SrNi2Ge(11-20) slab (space group R-3m, rhombohedral), 8.2 Å film by HISS -> electronic density of states near the Fermi level (within about 0.2 eV) 0.536 states/eV per atom
LiTl2GaF6 (space group P-3m1, trigonal), neutral F vacancy (V_F), 30-atom cell, from the pure elements by r²SCAN+rVV10 -> defect formation energy 5.72 eV